Simulation summary

crystal  case  method  remark  result
Cu(111) (clean surface)  reaction [C8H17S]* + RuO4 → [C8H17S]ORuO3* at a full inhibitor layer of 1-octanethiol (bound by OctSH → C8H17S* + ½ H2; 6.1 per nm²), 1.48 nm² slab cell, gas phase at 10 Pa  transition-state theory on rev-vdW-DF2//r²SCAN+rVV10  not checked against measurements; from a constrained structure, not a true saddle; the top may be a constrained point on the way into the layer; with estimated vibrations  log10 of the net rate per site in s⁻¹, ignoring competing reactions (150 °C) -22.5; log10 of the net rate per site in s⁻¹, ignoring competing reactions (250 °C) -18.1; log10 of the net rate per site in s⁻¹, ignoring competing reactions (350 °C) -15.0
Ru(0001) (clean surface)  reaction HfCp2Me2 → C12H15Hf* + H* (by C-H scission; HfCp2Me2 = bis(cyclopentadienyl)dimethylhafnium) at a full inhibitor layer of (dimethylamino)trimethylsilane (bound by SiMe3(NMe2) → SiC5H14N* + ½ H2; 1.9 per nm²), 1.57 nm² slab cell, gas phase at 10 Pa  transition-state theory on r²SCAN+rVV10  not checked against measurements; assumes that the H is carried off; the inhibitors move aside, over an unknown barrier; with estimated vibrations  log10 of the net rate per site in s⁻¹, ignoring competing reactions (150 °C) 0.4; log10 of the net rate per site in s⁻¹, ignoring competing reactions (250 °C) -0.3; log10 of the net rate per site in s⁻¹, ignoring competing reactions (350 °C) -0.8
bare CoSi2(111), ending in a Si-Co-Si trilayer  reaction MoF6 → MoF5* + F*, 1.10 nm² cell, gas at 10 Pa  transition-state theory on optB88-vdW//r²SCAN+rVV10  r2SCAN+rVV10 missed its lab check on sticking probabilities; a higher saddle may lie on the way; a lower path may exist; a structure isn't fully relaxed; includes a rearrangement of the surface; other bonds change too; the adsorbed molecule has a nearly broken bond; the product can fall back, so it assumes a further step that takes 1 s; the saddle covers only part of the step; the saddle may be that of another motion  log10 of the net rate per site in s⁻¹, ignoring competing reactions (150 °C) 4.2; log10 of the net rate per site in s⁻¹, ignoring competing reactions (250 °C) 4.2; log10 of the net rate per site in s⁻¹, ignoring competing reactions (350 °C) 4.2; log10 of the net rate per site in s⁻¹, ignoring competing reactions (450 °C) 3.6
clean TiN(100)  reaction [C2H5S]* + Ru(EtCp)2 → EtCp* + [C2H5S]Ru(EtCp) (Ru(EtCp)2 = bis(ethylcyclopentadienyl)ruthenium) at a full inhibitor layer of diethyl disulfide (bound by Et2S2 → 2 C2H5S*; 2.8 per nm²), less one molecule per cell,, 1.78 nm² slab cell, gas phase at 10 Pa  transition-state theory on rev-vdW-DF2//r²SCAN+rVV10  not checked against measurements; from a constrained structure, not a true saddle; the constraint may raise the top; with estimated vibrations  log10 of the net rate per site in s⁻¹, ignoring competing reactions (150 °C) -24.2; log10 of the net rate per site in s⁻¹, ignoring competing reactions (250 °C) -19.7; log10 of the net rate per site in s⁻¹, ignoring competing reactions (350 °C) -16.7
Mo(110) with a (2×1) overlayer of 0.5 ML O in threefold hollow sites  reaction Ru(tmm)(CO)3 → RuC6H6O2* + CO* (Ru(tmm)(CO)3 = tricarbonyl(trimethylenemethane)ruthenium), 1.12 nm² slab cell, gas phase at 10 Pa  transition-state theory on rev-vdW-DF2//r²SCAN+rVV10  this method missed its lab check on sticking probabilities; a lower, reacted state exists; the product can fall back, so it assumes a further step that takes 1 s; with estimated vibrations  log10 of the net rate per site in s⁻¹, ignoring competing reactions (150 °C) -4.9; log10 of the net rate per site in s⁻¹, ignoring competing reactions (250 °C) -6.9; log10 of the net rate per site in s⁻¹, ignoring competing reactions (350 °C) -8.3; log10 of the net rate per site in s⁻¹, ignoring competing reactions (450 °C) -9.2
amorphous HfO2 with 6.7 OH per nm²  reaction [C3H3N2]H* + Hf(NMe2)4 → [C3H3N2]Hf(NMe2)3* + HNMe2 (Hf(NMe2)4 = tetrakis(dimethylamido)hafnium) at a full inhibitor layer of imidazole (bound by imidazole + OH* → C3H3N2* + H2O; 3.3 per nm²), 1.19 nm² cell, gas at 10 Pa  transition-state theory on rev-vdW-DF2//r²SCAN+rVV10  not checked against measurements; one patch of a glass that a learned potential made; with estimated vibrations  log10 of the net rate per site in s⁻¹, ignoring competing reactions (150 °C) 4.1; log10 of the net rate per site in s⁻¹, ignoring competing reactions (250 °C) 3.0; log10 of the net rate per site in s⁻¹, ignoring competing reactions (350 °C) 1.9
clean NiAl(110)  reaction Hf(NMe2)4 → C8H23HfN4* + H* (by C-H scission; Hf(NMe2)4 = tetrakis(dimethylamido)hafnium) at a full inhibitor layer of butanethiol (bound by BuSH → C4H9S* + ½ H2; 6.5 per nm²), less one molecule per cell,, 0.92 nm² slab cell, gas phase at 10 Pa  transition-state theory on rev-vdW-DF2//r²SCAN+rVV10  not checked against measurements; a lower path may exist; a surface atom is drawn up, over an unknown barrier; from a constrained structure, not a true saddle; the final products' energy is unknown; the reference layer relaxed to a lower form; with estimated vibrations  log10 of the net rate per site in s⁻¹, ignoring competing reactions (150 °C) -53.1; log10 of the net rate per site in s⁻¹, ignoring competing reactions (250 °C) -44.2; log10 of the net rate per site in s⁻¹, ignoring competing reactions (350 °C) -38.2
amorphous WO3 with 4.1 OH per nm² (a model of tungsten's native oxide), carrying the product of O-H* + Ru(acac)3 → O-Ru(acac)2* + Hacac  reaction Ru(acac)2* + H2 → RuH(acac)* + Hacac, 1.46 nm² slab cell, gas phase at 10 Pa  transition-state theory on optB88-vdW//r²SCAN+rVV10  not checked against measurements; an approximate top, which may be no true saddle; an unconfirmed saddle; one patch of a glass that a learned potential made; the precursor's own reaction is doubtful; with estimated vibrations  log10 of the net rate per site in s⁻¹, ignoring competing reactions (150 °C) -13.6; log10 of the net rate per site in s⁻¹, ignoring competing reactions (250 °C) -10.4; log10 of the net rate per site in s⁻¹, ignoring competing reactions (350 °C) -8.2; log10 of the net rate per site in s⁻¹, ignoring competing reactions (450 °C) -6.6
amorphous SiO₂ with 4.1 OH/nm²  reaction C10H23Si* + H2O → C10H24OSi + H* at a full inhibitor layer of (dimethylamino)dimethyl(octyl)silane (bound by SiMe2(nOct)(NMe2) + H* → SiC10H23* + C2H7N; 2.8 per nm²), 1.45 nm² slab cell, gas phase at 10 Pa  transition-state theory on optB88-vdW//r²SCAN+rVV10  r2SCAN+rVV10 missed its lab check on layers' densities and losses; one patch of a glass that a learned potential made; the reference surface relaxed to a lower form; the slab has a lower form  log10 of the net rate per site in s⁻¹, ignoring competing reactions (150 °C) -10.2; log10 of the net rate per site in s⁻¹, ignoring competing reactions (250 °C) -7.8; log10 of the net rate per site in s⁻¹, ignoring competing reactions (350 °C) -6.6; log10 of the net rate per site in s⁻¹, ignoring competing reactions (450 °C) -5.7
W(110) (clean surface)  reaction MoO2Br2 → MoO2Br* + Br*, 1.13 nm² slab cell, gas phase at 10 Pa  transition-state theory on optB88-vdW//r²SCAN+rVV10  r2SCAN+rVV10 missed its lab check on sticking probabilities; a higher saddle may lie on the way; a lower, reacted state exists; the product can fall back, so it assumes a further step that takes 1 s; the saddle may be that of another motion  log10 of the net rate per site in s⁻¹, ignoring competing reactions (150 °C) 1.3; log10 of the net rate per site in s⁻¹, ignoring competing reactions (250 °C) 1.0; log10 of the net rate per site in s⁻¹, ignoring competing reactions (350 °C) 0.8; log10 of the net rate per site in s⁻¹, ignoring competing reactions (450 °C) 0.7
amorphous Si₂N₂O surface terminated with 1.7 NH₂, 3.4 OH and 3.4 NH groups per nm²  reaction Mo(PhEt)2 → Mo(PhEt)* + PhEt (Mo(PhEt)2 = bis(ethylbenzene)molybdenum), 1.18 nm² slab cell, gas phase at 10 Pa  transition-state theory on rev-vdW-DF2//r²SCAN+rVV10  this method missed its lab check on sticking probabilities; a lower path may exist; a spin crossing wasn't calculated; a structure isn't fully relaxed; crowded by its periodic images; its edge-sharing tetrahedra may be unusually reactive; its electronic state is in doubt; one patch of a glass that a learned potential made; the adsorbed product is no minimum; the products lie above the transition state; the saddle may be that of another motion; the slab has a lower form; with estimated vibrations  log10 of the net rate per site in s⁻¹, ignoring competing reactions (150 °C) -28.0; log10 of the net rate per site in s⁻¹, ignoring competing reactions (250 °C) -23.0; log10 of the net rate per site in s⁻¹, ignoring competing reactions (350 °C) -19.7; log10 of the net rate per site in s⁻¹, ignoring competing reactions (450 °C) -17.2
β-Si3N4(0001) with 6.0 Si-H and 6.0 NH per nm²  reaction N-H* + HfCp(NMe2)3 → N-Hf(C5H5)(NMe2)2* + HNMe2 (HfCp(NMe2)3 = (cyclopentadienyl)tris(dimethylamido)hafnium), 1.50 nm² cell, gas at 10 Pa  transition-state theory on HSE06-D3(BJ)//r²SCAN+rVV10  r2SCAN+rVV10 missed its lab check on sticking probabilities  log10 of the net rate per site in s⁻¹, ignoring competing reactions (150 °C) -14.2; log10 of the net rate per site in s⁻¹, ignoring competing reactions (250 °C) -12.6; log10 of the net rate per site in s⁻¹, ignoring competing reactions (350 °C) -11.4; log10 of the net rate per site in s⁻¹, ignoring competing reactions (450 °C) -10.6
clean C54-TiSi₂(001) surface  reaction C2H5O* → C2H4 + OH* at a full inhibitor layer of ethanol (bound by EtOH → C2H5O* + H*; 5.1 per nm²), supercell area of 1.57 nm²  transition-state theory on r²SCAN+rVV10  this method missed its lab check on layers' densities and losses; a lower path may exist; the loss may only thin the layer; the slab has a lower form  log10 of the net rate per site in s⁻¹, ignoring competing reactions (150 °C) -4.7; log10 of the net rate per site in s⁻¹, ignoring competing reactions (250 °C) -1.4; log10 of the net rate per site in s⁻¹, ignoring competing reactions (350 °C) 0.9; log10 of the net rate per site in s⁻¹, ignoring competing reactions (450 °C) 2.6
hydroxylated hexagonal La2O3(0001), with 10.0 OH per nm²  reaction Ru(tmm)(CO)3 → RuC7H6O3* (in which the surface's O-H bond parts; Ru(tmm)(CO)3 = tricarbonyl(trimethylenemethane)ruthenium) at a full inhibitor layer of butanethiol (bound by BuSH + OH* → C4H9S* + H2O; 5.8 per nm²), 1.20 nm² cell, gas at 10 Pa  transition-state theory on HSE06-D3(BJ)//r²SCAN+rVV10  not checked against measurements; from a constrained structure, not a true saddle; the final products' energy is unknown; the slab has a lower form; the surface has many forms, and lower ones may exist; with estimated vibrations  log10 of the net rate per site in s⁻¹, ignoring competing reactions (150 °C) -66.0; log10 of the net rate per site in s⁻¹, ignoring competing reactions (250 °C) -53.7; log10 of the net rate per site in s⁻¹, ignoring competing reactions (350 °C) -45.3
Si₀.₅Ge₀.₅(100) surface in which each Si–Ge dimer has OH on Si and H on Ge, with the OH alternating between the two sides of the row  reaction O-H* + MoO2Cl2 → O-MoOCl2(OH)*, 1.22 nm² slab cell, gas phase at 10 Pa  transition-state theory on rev-vdW-DF2//r²SCAN+rVV10  this method missed its lab check on sticking probabilities; a lower, reacted state exists; one random arrangement of the alloy; the product can fall back, so it assumes a further step that takes 1 s; with estimated vibrations  log10 of the net rate per site in s⁻¹, ignoring competing reactions (150 °C) -3.5; log10 of the net rate per site in s⁻¹, ignoring competing reactions (250 °C) -5.6; log10 of the net rate per site in s⁻¹, ignoring competing reactions (350 °C) -6.9; log10 of the net rate per site in s⁻¹, ignoring competing reactions (450 °C) -7.9
4H-SiC(0001) surface with one OH group bonded to each topmost Si  reaction Ru(dmbd)(CO)3 → Ru(dmbd)(CO)2* + CO (Ru(dmbd)(CO)3 = tricarbonyl(2,3-dimethylbutadiene)ruthenium), 0.98 nm² slab cell, gas phase at 10 Pa  transition-state theory on ωB97M-V//r²SCAN+rVV10  r2SCAN+rVV10 missed its lab check on sticking probabilities; from a constrained structure, not a true saddle; on the hexagonally stacked one of this polytype's two terraces; with estimated vibrations  log10 of the net rate per site in s⁻¹, ignoring competing reactions (150 °C) -19.8; log10 of the net rate per site in s⁻¹, ignoring competing reactions (250 °C) -16.6; log10 of the net rate per site in s⁻¹, ignoring competing reactions (350 °C) -14.4; log10 of the net rate per site in s⁻¹, ignoring competing reactions (450 °C) -12.8
wz-CoO(0001) with 5.7 bridging OH nm⁻², as a model of the native oxide on cobalt  reaction MoO2Cl2 → MoO2Cl* + Cl* at a full inhibitor layer of aniline (bound by aniline + OH* → C6H6N* + H2O; 3.6 per nm²), less one molecule per cell,, 1.40 nm² slab cell, gas phase at 10 Pa  transition-state theory on rev-vdW-DF2//r²SCAN+rVV10  not checked against measurements; from a constrained structure, not a true saddle; its electronic state is in doubt; other bonds change too; the constraint may raise the top; this method nearly closes the oxide's gap; with estimated vibrations  log10 of the net rate per site in s⁻¹, ignoring competing reactions (250 °C) 4.2; log10 of the net rate per site in s⁻¹, ignoring competing reactions (400 °C) 4.1; log10 of the net rate per site in s⁻¹, ignoring competing reactions (550 °C) 3.1
O-MoO₂Br*-bearing amorphous Ta₂O₅ surface with 4.7 OH per nm², made by O-H* + MoO₂Br₂ → O-MoO₂Br* + HBr  reaction MoO2Br* + H2 → MoHO2* + HBr, 1.27 nm² slab cell, gas phase at 10 Pa  transition-state theory on optB88-vdW//r²SCAN+rVV10  not checked against measurements; one patch of a glass that a learned potential made; the adsorbed and transition states count from slightly different forms of the surface; the precursor's own reaction is doubtful; the slab has a lower form  log10 of the net rate per site in s⁻¹, ignoring competing reactions (150 °C) -15.0; log10 of the net rate per site in s⁻¹, ignoring competing reactions (250 °C) -11.7; log10 of the net rate per site in s⁻¹, ignoring competing reactions (350 °C) -9.4; log10 of the net rate per site in s⁻¹, ignoring competing reactions (450 °C) -7.8
hydroxylated wurtzite ZnO(0001), with 5.6 bridging OH per nm²  reaction SiMe3(NMe2) → SiMe3* + NMe2* (SiMe3(NMe2) = (dimethylamino)trimethylsilane), 1.08 nm² cell, gas at 10 Pa  transition-state theory on rev-vdW-DF2//r²SCAN+rVV10  this method missed its lab check on sticking probabilities; a lower path may exist; an unconfirmed saddle; includes a rearrangement of the surface; other bonds change too; the polar slab has an unscreened field; the product can fall back, so it assumes a further step that takes 1 s; the saddle may be that of another motion; with estimated vibrations  log10 of the net rate per site in s⁻¹, ignoring competing reactions (150 °C) -3.1; log10 of the net rate per site in s⁻¹, ignoring competing reactions (250 °C) -3.2
amorphous Al₂O₃ with 7.2 OH/nm²  reaction O-H* + MoO2Cl2 → O-MoO2Cl* + HCl at a full inhibitor layer of pinacolborane (bound by HBpin + H* → BC6H12O2* + H2; 2.7 per nm²), 1.11 nm² slab cell, gas phase at 10 Pa  transition-state theory on HSE06-D3(BJ)//r²SCAN+rVV10  not checked against measurements; from a constrained structure, not a true saddle; one patch of a glass that a learned potential made; the slab has a lower form; with estimated vibrations  log10 of the net rate per site in s⁻¹, ignoring competing reactions (250 °C) -4.7; log10 of the net rate per site in s⁻¹, ignoring competing reactions (400 °C) -3.9; log10 of the net rate per site in s⁻¹, ignoring competing reactions (550 °C) -3.4
pristine cubic TaN(100), distorted  reaction Mo(cht)(CO)3 → Mo(cht)(CO)2* + CO* (Mo(cht)(CO)3 = tricarbonyl(cycloheptatriene)molybdenum), 1.54 nm² slab cell, gas phase at 10 Pa  transition-state theory on optB88-vdW//r²SCAN+rVV10  r2SCAN+rVV10 missed its lab check on sticking probabilities; a structure isn't fully relaxed; its electronic state is in doubt; the adsorbed molecule has a nearly broken bond; the ideal slab's distortion is peculiar to this cell; the product can fall back, so it assumes a further step that takes 1 s; with estimated vibrations  log10 of the net rate per site in s⁻¹, ignoring competing reactions (150 °C) -7.3; log10 of the net rate per site in s⁻¹, ignoring competing reactions (250 °C) -5.9; log10 of the net rate per site in s⁻¹, ignoring competing reactions (350 °C) -5.0; log10 of the net rate per site in s⁻¹, ignoring competing reactions (450 °C) -4.2
Pt(111) (clean surface)  reaction Ru(dmpd)2 → Ru(dmpd)* + dmpd* (Ru(dmpd)2 = bis(2,4-dimethylpentadienyl)ruthenium), 1.07 nm² slab cell, gas phase at 10 Pa  transition-state theory on r²SCAN+rVV10  this method missed its lab check on sticking probabilities; a higher saddle may lie on the way; an unconfirmed saddle; crowded by its periodic images; its electronic state is in doubt; the adsorbed molecule has a nearly broken bond; with estimated vibrations  log10 of the net rate per site in s⁻¹, ignoring competing reactions (150 °C) -7.3; log10 of the net rate per site in s⁻¹, ignoring competing reactions (250 °C) -3.3; log10 of the net rate per site in s⁻¹, ignoring competing reactions (350 °C) -0.5; log10 of the net rate per site in s⁻¹, ignoring competing reactions (450 °C) 1.5
Ge(100)-(2×1), with one H on each dimer atom  reaction Ge-H* + SnCl4 → Ge-SnCl3* + HCl, 1.28 nm² cell, gas at 10 Pa  transition-state theory on rev-vdW-DF2//r²SCAN+rVV10  this method missed its lab check on sticking probabilities; an approximate top, which may be no true saddle  log10 of the net rate per site in s⁻¹, ignoring competing reactions (150 °C) -6.5; log10 of the net rate per site in s⁻¹, ignoring competing reactions (250 °C) -5.1; log10 of the net rate per site in s⁻¹, ignoring competing reactions (350 °C) -4.1; log10 of the net rate per site in s⁻¹, ignoring competing reactions (450 °C) -3.4
Cu2O(100) with 5.6 bridging OH per nm² (a model of copper's native oxide), carrying the product of Mo(cht)(CO)3 → Mo(cht)(CO)2* + CO  reaction Mo(cht)(CO)2* + H2 → Mo(cht)(CO)(H2)* + CO, 1.43 nm² slab cell, gas phase at 10 Pa  transition-state theory on rev-vdW-DF2//r²SCAN+rVV10  not checked against measurements; an unconfirmed saddle; the adsorbed and transition states count from slightly different forms of the surface; with estimated vibrations  log10 of the net rate per site in s⁻¹, ignoring competing reactions (150 °C) -11.7; log10 of the net rate per site in s⁻¹, ignoring competing reactions (250 °C) -8.6; log10 of the net rate per site in s⁻¹, ignoring competing reactions (350 °C) -6.5; log10 of the net rate per site in s⁻¹, ignoring competing reactions (450 °C) -5.0